{"compound": "a-InGaZnO₄ obtained at a quenching rate of 270 K ps⁻¹", "system": "O atom (bonded to 2 Ga and 1 Zn; 3.44 Å from the defect) at an O vacancy (charge +2; the missing O was bonded to 2 In, 1 Ga and 1 Zn; nearest metals In at 2.3 Å, Zn at 2.5 Å, In at 3.0 Å, Ga at 3.3 Å and Ga at 3.4 Å)", "method": "LAK on r²SCAN geometries", "remark": "such values missed their lab check; a learned potential made the glass; includes a lasting rearrangement of the glass", "¹⁷O quadrupole coupling constant (C_Q) [MHz]": 3.65}